Simulation summary

With PBEsol on r²SCAN geometries, we obtain for an extra W atom in amorphous HfO2 (mean over cells' lowest sites) (remark: not checked against measurements; a learned potential made the glass; this method may prefer other sites) a transition level above valence band (+6/+5) of 1.73 eV, a transition level above valence band (+5/+4) of 2.13 eV, a transition level above valence band (+4/+3) of 2.40 eV, a transition level above valence band (+3/+2) of 2.47 eV and a transition level above valence band (+2/0) of 2.71 eV.
Calculations on the F–Fe complex (FO–FeGa) in β-Ga₂O₃ (C2/m, no. 12) (charge +1, spin 5/2, on the O site with 3 Ga at a mean 1.91 Å and the Ga site with 6 O at a mean 2.00 Å, about C1 symmetry, nucleus: O with 3 Ga at 1.87 to 2.14 Å and 1 Fe at 2.02 Å, 2.02 Å from the atom with the most spin) with HSE yield a principal ¹⁷O hyperfine value (smallest in size) of -7.09 MHz, a principal ¹⁷O hyperfine value (middle in size) of -7.71 MHz, a principal ¹⁷O hyperfine value (largest in size) of -15.9 MHz and a core-polarization part of the isotropic ¹⁷O hyperfine coupling of 2.52 MHz.
With r²SCAN+rVV10, we obtain for the band of the C-C stretch of CH bonded to two C and Ru (the lower in wavenumber of 2 such; one mode per cell) at the reacting site after the step RuCp2 → Ru(C5H5)* + C5H5* on clean W(110) surface (A_cell = 1.1 nm²) (remark: such values missed their lab check in r2SCAN+rVV10; the product may have lower forms) a harmonic wavenumber of 1131 cm-1 and a harmonic wavenumber with D in place of H of 1073 cm-1.
Calculations on Sc-for-Se substitution in a freestanding 2H-phase WSe₂ monolayer with HSE (remark: not checked against measurements) yield a formation energy when neutral (from hcp Sc and solid Se) of 2.23 eV.
Calculations on an O atom (bonded to 3 Ga; 3.57 Å from the defect) at interstitial H (charge +1; as a hydroxyl; nearest metals Ga at 2.3 Å, Zn at 2.3 Å, Ga at 2.7 Å, Ga at 3.0 Å and Ga at 3.6 Å) in Ga-Zn-O in the amorphous phase (Ga:Zn at. ratio 5:1) with LAK on r²SCAN geometries (remark: such values missed their lab check; a learned potential made the glass) yield a quadrupole coupling C_Q of ¹⁷O of 5.24 MHz.
Calculations on the reaction H2O2* → OOH* + H* on Rh(111) precovered with 2.5 Me-amd per nm² (1.57 nm² cell, Me-amd: N,N'-dimethylacetamidinate) with rev-vdW-DF2 (remark: this method missed its lab check on clean surfaces' barriers; a reactant or product has no intact minimum) yield an activation barrier from the adsorbed reactant of 0.49 eV.
With r²SCAN, we obtain for interstitial O in amorphous In-Ga oxide (In:Ga = 3:1) (at a site where it rests at charge 0 as a peroxide ion, with O bonded to In at 2.11 Å, In at 2.13 Å, and O bonded to In at 2.12 Å, Ga at 2.14 Å) (remark: a learned potential made the glass; not checked against measurements, and a related check on crystals missed; one site in one model; includes a lasting rearrangement of the glass) a transition level above valence band (0/-2) of 0.59 eV.
With HISS, we obtain for interstitial oxygen near the interface between amorphous HfO₂ and monolayer WS₂ (0.3 Å into the monolayer WS2 from interface 1, bonded to 3 Hf at charge +1, bonded to 3 Hf at charge -2, Fermi level at the VBM of monolayer WS2, against O2 molecules) (remark: one site in one model; its depth differs with its charge; not checked against measurements) a formation energy (charge -1) of 2.08 eV and a formation energy (charge -2) of 2.35 eV.
Calculations on the reaction H2 → H* + H* (dissociative adsorption) on Re(0001) clean surface (lateral cell area of 1.05 nm²) with rev-vdW-DF2//r²SCAN+rVV10 (remark: r2SCAN+rVV10 missed its lab check on barriers) yield an activation barrier (from the adsorbed state) of 0.08 eV, a transition-state energy (relative to the separated reactants) of -0.33 eV and a reverse barrier of 1.08 eV.
With HSE, we obtain for Si₃N₄/Si(111) interface with a nearby nitrogen vacancy (within a-Si₃N₄, 4.5 Å beyond interface 1, first shell of 3 Si) (remark: one site in one model; this method missed its lab check) a transition level above valence band of Si (+1/-1) of 0.03 eV, a transition level below conduction band of Si (+1/-1) of 1.10 eV, a transition level above valence band of amorphous Si3N4 (+1/-1) of 1.50 eV and a transition level below conduction band of amorphous Si3N4 (+1/-1) of 2.95 eV.
Calculations on the gas-phase reaction HCl + SiF(OSiH3)3 → HF + SiCl(OSiH3)3 (second reactant: a molecular model of a fluoride; surface modeled: silica) with ωB97M-V//ωB97X-D3(BJ) (remark: not checked against measurements) yield a Gibbs energy of reaction at 300 °C and 1 bar of 50.2 kJ/mol and a Gibbs energy of reaction at 400 °C and 1 bar of 50.2 kJ/mol.
With r²SCAN-D4/SMD//B3LYP-D4 with no outer waters, we obtain for the aqueous conversion of [Sn(C3H2O4)2(H2O)2] (octahedral, singlet, ligand bound by 4 carboxyl O) to [Sn(C3H2O4)(C3H3O4)(OH)(H2O)] (octahedral, singlet, ligand bound by 4 carboxyl O, protonated at carboxyl O) (balanced by liquid water; ligand, in any protonation state: malonate) (remark: not checked against measurements) a standard Gibbs energy change at 25 °C of 4.9 kJ/mol.
With RPBE, we obtain for C diffusion along the coincidence interface of Cu(111) with bcc Ta(110) (coincidence lattice with 14:10 surface cells, θ = 10.2°, ε(Ta) = 3.1%, -2.7%) (remark: the same calculation in r2SCAN missed its lab check; an idealized interface; may depend on the cell's width; the defect probably lies lower away from the interface) an energy of the interstitial C above the most stable state of C there of 0.00 eV.
Calculations on Si₃H₈* dissociation to SiH₃SiH₂* and SiH₃* on the Si-terminated NiSi₂(111) surface at a precoverage of 8.7 Cl nm⁻² (lateral cell area: 1.15 nm²) with harmonic transition-state theory on RPBE//rev-vdW-DF2 (remark: the surface itself rearranges; no saddle, and the path may rise further; the reactant is unbound in this method, so this means little) yield a log10 of the forward rate constant in s⁻¹ (200 °C) of -23.1, a log10 of the forward rate constant in s⁻¹ (300 °C) of -17.1 and a log10 of the forward rate constant in s⁻¹ (400 °C) of -12.8.
With r²SCAN ΔSCF, we obtain for the Sb–F complex (Sb_Ge–Fᵢ) in diamond-cubic Ge (Fd3̄m, no. 227) (at the measured lattice, charge 0, atom: Sb with 1 F at 2.31 Å and 4 Ge at 2.62 to 2.63 Å, part of the defect) (remark: such values missed their lab check, which had only other elements; one k-point can split like atoms by about 0.3 eV) a core-level Sb 3d binding-energy shift (relative to Sb on Ge's site at charge +1) of -0.28 eV, an initial-state part of the Sb 3d shift (relative to Sb on Ge's site at charge +1) of -0.31 eV and a final-state (screening) part of the Sb 3d shift (relative to Sb on Ge's site at charge +1) of 0.03 eV.
With LAK on r²SCAN geometries, we obtain for an O atom (bonded to 1 In and 3 Zn; 3.63 Å from the defect) at interstitial H (charge -1; as a hydroxyl; nearest metals Ga at 2.4 Å, Ga at 2.4 Å, In at 3.0 Å, In at 3.0 Å and Zn at 3.3 Å) in In-Ga-Zn oxide (amorphous, 3:1:1 metal atomic ratio) (remark: such values missed their lab check; a learned potential made the glass; metals trap two of the electrons, and in HSE06 such forms are almost never as stable as charge +1; includes a lasting rearrangement of the glass) a quadrupole coupling C_Q of ¹⁷O of -1.53 MHz.
With r²SCAN with HSE06 band edges, we obtain for Li at an interstitial site (Liᵢ) in ordered In₀.₂₅Al₀.₇₅As (P4̄3m, no. 215) (ordered alloy) (remark: a lower state may be missing) a highest stable charge of 1 e and a lowest stable charge of 0.00 e.
Calculations on an O atom (neighbours Zn at 1.85 Å (which has 3 O), In at 2.03 Å (4 O), In at 2.22 Å (6 O); 3.19 Å from the defect) at an O vacancy (charge +2; the missing O was bonded to 2 In and 1 Zn; nearest metals Zn at 2.0 Å, In at 2.0 Å, In at 2.6 Å, Ga at 3.1 Å and Ga at 3.2 Å) in amorphous InGaZnO4 (cooled at 270 K/ps) (1 eV broadening, energy scale calibrated to ZnO's measured peak) with r²SCAN with a full core hole (remark: not checked against measurements; a learned potential made the glass) yield a peak cross-section of the O K-edge absorption (1st of 3 peaks) of 1.09 Mb, a peak cross-section of the O K-edge absorption (2nd of 3 peaks) of 0.72 Mb and a peak cross-section of the O K-edge absorption (3rd of 3 peaks) of 0.55 Mb.
Calculations on an extra W atom in organosilicate glass (SiCOH) with one methyl group to three Si (charge +2, Fermi level at mid-gap, mean over cells' lowest sites) with r²SCAN (remark: not checked against measurements; the glass is a bond-switching model) yield a solution energy (against bulk W) of 7.24 eV and a solution energy (against a free W atom) of -0.69 eV.
With r²SCAN, we obtain for an O atom (bonded to 1 In and 2 Ga at 1.82 to 2.19 Å) in In-Ga-O in the amorphous phase (In:Ga at. ratio 1:5) (pristine structure from quench run 4) (remark: such values missed their lab check; a learned potential made the glass) a quadrupole coupling C_Q of ¹⁷O of 5.78 MHz and a field-gradient asymmetry η of 0.35.
Calculations on Nb atom migration along the coincidence-matched Rh(111)/TiN(111) heterointerface with Ti-terminated TiN (16:13 lattice match, 13.9° rotation, strains of -0.4% and -0.4% in TiN) with RPBE (remark: the same calculation in r2SCAN missed its lab check; an idealized interface; metastable, as the host can rebuild around the defect) yield an activation energy including any defect formation (along [-101]) of 3.04 eV, an activation energy including any defect formation (along [1-21]) of 3.04 eV, an activation energy in the easiest direction minus the bulk's of -0.38 eV and an activation energy in the easiest direction minus the bulk's, plus the segregation energy of -0.25 eV.
Calculations on gaseous ZrBr3 (name: zirconium tribromide) with G0W0@ωB97X-D3(BJ)//ωB97X-D3(BJ) (remark: not checked against measurements) yield a binding energy of occupied level 7 (counted from the highest, with levels of like energy grouped) of 37.9 eV and a binding energy of occupied level 8 (counted from the highest, with levels of like energy grouped) of 38.5 eV.
Calculations on an O atom (bonded to 1 Ga and 2 Zn; 3.90 Å from the defect) at interstitial H (charge +1; as a hydroxyl; nearest metals Ga at 2.4 Å, Ga at 2.5 Å, Zn at 2.8 Å, In at 3.4 Å and Zn at 3.5 Å) in In-Ga-Zn oxide (amorphous, 1:3:6 metal atomic ratio) with r²SCAN (remark: not checked against measurements; a learned potential made the glass; without the cell's charged background, about 0.2 eV higher per unit of positive charge; with the core hole its sign may differ) yield an initial-state O 1s binding-energy shift (relative to its element's mean in the defect-free film) of 0.05 eV and an initial-state O 1s binding-energy shift (relative to the same atom without the defect) of 0.19 eV.
Calculations on heavily In-doped Si₃Ge (P-4m2) with 0.521% substitution on the Si sublattice (1.9×10²⁰ cm⁻³) (ordered alloy, periodic array of neutral dopants, site beside 2 Si and 2 Ge, at the undoped r2SCAN lattice, a competing form, moved to the site beside 4 Si, site symmetry -42m) with r²SCAN (remark: not checked against measurements) yield an energy relative to the preferred form with site symmetry mm2 of 0.18 eV, a mean nearest-neighbor distance of In of 2.522 Å and a displacement of In from the lattice site of 0.00 Å.